First-principles data

| Crystal | Case | Functional | Remark | Result |
|---|---|---|---|---|
| Si dangling bond (backed by two Si and one O) near the interface of SiO2 on Si(001) under 1.5% biaxial tension | 0.7 Å into the Si from interface 2, total charge 0, reaction: Si• + H2 → Si-H + H | DFT-r2SCAN | one path at one site in one model; the released atom ends up bonded, not free; the same calculation in HSE06 missed its lab check | forward activation energy 0.47 eV; energy of the transition state relative to the final state 0.56 eV; ΔE$_{rxn}$ -0.09 eV |
| amorphous Al$_2$O$_3$ film surface with an areal OH density of 7.2/nm² | reaction [CHO2]* + MoO2Cl2 → Cl* + [CHO2]MoO2Cl* at a full inhibitor layer of HCOOH (bound by HCOOH + OH* → CHO2* + H2O; 4.5 per nm²), less one molecule per cell,, 1.11 nm² slab cell, gas phase at 10 Pa | transition-state theory on rev-vdW-DF2//r²SCAN+rVV10 | not checked against measurements; one patch of a glass that a learned potential made; other bonds change too; the product can fall back, so it assumes a further step that takes 1 s; the slab has a lower form; with estimated vibrations | log₁₀ of the net reaction rate per surface site (s⁻¹) at 250 °C, side reactions ignored -12.0; log₁₀ of the net reaction rate per surface site (s⁻¹) at 400 °C, side reactions ignored -12.3; log₁₀ of the net reaction rate per surface site (s⁻¹) at 550 °C, side reactions ignored -12.5 |
| an isolated pair of neutral Li and Ga atoms | lowest electronic state found, spin-unrestricted | scalar-relativistic r²SCAN | - | net number of unpaired spins at a separation of 2.2 Å 2 |
| gas-phase reaction VO(OiPr)3 → V(O)H(OiPr)2 + Me2CO | - | ωB97M-V//PBE0-D3(BJ) | not checked against measurements | enthalpy of reaction at 298 K 166.9 kJ mol⁻¹; ΔG (298 K, 1 bar) 105 kJ mol⁻¹; ΔG (500 K, 1 bar) 63 kJ mol⁻¹; ΔG (700 K, 1 bar) 21 kJ mol⁻¹ |
| the gas-phase dissociative electron attachment e⁻ + FeCl(CO) → Fe(CO) + Cl⁻ | - | ωB97M-V//ωB97X-D3(BJ) | not checked against measurements; a ground state's spin is unsure | thermochemical threshold at 0 K 1.40 eV |
| pristine NiAl(110) | C atom (bonded to 3 H and C) of intact adsorbed HNEtMe, adsorbed at a surface density of 1.08 × 10¹⁴ per cm² | RPBE ΔSCF on r²SCAN+rVV10 geometries | its lab check passed, but had no case like this; the hole is probably overscreened in this small cell; a charge-transfer final state, so the main line may lie higher | C 1s core-level binding energy (CLBE, Fermi-level reference, aligned to one measured peak) 285.98 eV |
| amorphous Ta2O5 with 4.7 OH per nm² | reaction [C2H5O]* + HfCl4 → Cl* + [C2H5O]HfCl3 at a full inhibitor layer of ethanol (bound by EtOH + OH* → C2H5O* + H2O; 4.7 per nm²), 1.27 nm² cell | r²SCAN+rVV10 | not checked against measurements; from a constrained structure, not a true saddle; one patch of a glass that a learned potential made; the products lie above the transition state; the slab has a lower form; the top may be a constrained point on the way into the layer | transition-state energy relative to the separated reactants -0.34 eV |
| aluminum-doped Hf$_{0.5}$Zr$_{0.5}$O$_2$ in the polar Pca2_1 phase, Al on 6.25% of cation sites with compensating V_O on 1.56% of O sites | (111) film, +2% biaxial strain, one Hf$_{15}$Zr$_{15}$Al$_2$O$_{63}$ SQS, lowest-barrier unconstrained switching path found, 32 f.u. | HSE06 on r²SCAN+rVV10 geometries | not checked against measurements | ferroelectric switching barrier 25.1 meV per formula unit |